Calculated properties

Ru(0001), with a quarter layer of O in hcp hollows (2×2), S atom (bonded to H and C, and to Ru of the surface; donating an H bond to O) of intact adsorbed BuSH, coverage 0.99 per nm²; RPBE ΔSCF on r²SCAN+rVV10 geometries (remark: not checked against measurements); core-level S 2p3/2 binding-energy shift (relative to S bonded to H and C in gaseous BuSH, after adding the adsorbate-free surface's work function) -0.66 eV
bare Mo(110) slab, S atom (bonded to 4 Mo of the surface) of reacted SOCl2 (split into S (on Mo), O (on Mo) and 2 × Cl (on Mo)), θ = 0.89 nm⁻²; PBEsol ΔSCF on r²SCAN+rVV10 geometries (remark: not checked against measurements; other products may be lower); core-level S 2p3/2 binding-energy shift (relative to S bonded to O and 2 Cl in gaseous SOCl2, after adding the adsorbate-free surface's work function) -7.62 eV
amorphous HfO2 surface with OH at an areal density of 6.7 nm⁻², S atom (in CH3O3S; bonded to 3 O and C) of reacted MeSO3H (split into CH3O3S (on Hf) and H (on O)), θ = 0.84 nm⁻²; r²SCAN ΔSCF on r²SCAN+rVV10 geometries (remark: not checked against measurements; one small patch, and a learned potential made the glass; other products may be lower); core-level S 2p3/2 binding-energy shift (relative to S bonded to 3 O and C in gaseous MeSO3H) -2.09 eV; initial-state part of the S 2p3/2 shift (relative to S bonded to 3 O and C in gaseous MeSO3H) -0.59 eV; final-state (screening) part of the S 2p3/2 shift (relative to S bonded to 3 O and C in gaseous MeSO3H) -1.50 eV
clean NiAl(110), S atom (bonded to 2 H, and to Ni of the surface) of intact adsorbed H2S, θ = 1.08 nm⁻²; r²SCAN ΔSCF on r²SCAN+rVV10 geometries (remark: not checked against measurements); core-level S 2p3/2 binding-energy shift (relative to S bonded to 2 H in gaseous H2S, after adding the adsorbate-free surface's work function) -1.36 eV; initial-state part of the S 2p3/2 shift (relative to S bonded to 2 H in gaseous H2S, after adding the adsorbate-free surface's work function) 2.13 eV; final-state (screening) part of the S 2p3/2 shift (relative to S bonded to 2 H in gaseous H2S, after adding the adsorbate-free surface's work function) -3.49 eV
bare Cu(111) slab, S atom (bonded to 3 O and C) of intact adsorbed MeSO3H, θ = 1.14 nm⁻²; r²SCAN ΔSCF on r²SCAN+rVV10 geometries (remark: not checked against measurements); core-level S 2p3/2 binding-energy shift (relative to S bonded to 3 O and C in gaseous MeSO3H, after adding the adsorbate-free surface's work function) -1.41 eV; initial-state part of the S 2p3/2 shift (relative to S bonded to 3 O and C in gaseous MeSO3H, after adding the adsorbate-free surface's work function) 0.73 eV; final-state (screening) part of the S 2p3/2 shift (relative to S bonded to 3 O and C in gaseous MeSO3H, after adding the adsorbate-free surface's work function) -2.14 eV
bare Co(0001) slab, S atom (in C6H5S; bonded to C, and to 2 Co of the surface) of reacted PhSH (split into C6H5S (on Co) and H (on Co)), θ = 1.19 nm⁻²; PBEsol ΔSCF on r²SCAN+rVV10 geometries (remark: not checked against measurements; other products may be lower); core-level S 2p3/2 binding-energy shift (relative to S bonded to H and C in gaseous PhSH, after adding the adsorbate-free surface's work function) -1.96 eV
α-cristobalite SiO2(101) with 4.9 Q³ silanols/nm², S atom (in C2H5S; bonded to C, and to Si of the surface; accepting an H bond from O) of the adsorbed product of the step OH* + EtSH → SEt* + H2O, θ = 0.61 nm⁻²; r²SCAN ΔSCF on r²SCAN+rVV10 geometries (remark: not checked against measurements; the product may have lower forms); core-level S 2p3/2 binding-energy shift (relative to S bonded to H and C in gaseous EtSH) -0.66 eV; initial-state part of the S 2p3/2 shift (relative to S bonded to H and C in gaseous EtSH) 0.71 eV; final-state (screening) part of the S 2p3/2 shift (relative to S bonded to H and C in gaseous EtSH) -1.37 eV
amorphous Al2O3 surface with OH at an areal density of 7.2 nm⁻², S atom (in a molecule with no bond to the surface; bonded to H and C) of intact adsorbed PhSH, θ = 0.90 nm⁻²; HSE06 ΔSCF on r²SCAN+rVV10 geometries (remark: not checked against measurements; one small patch, and a learned potential made the glass; the surface is metastable, as it has a lower form); core-level S 2p3/2 binding-energy shift (relative to S bonded to H and C in gaseous PhSH) 0.15 eV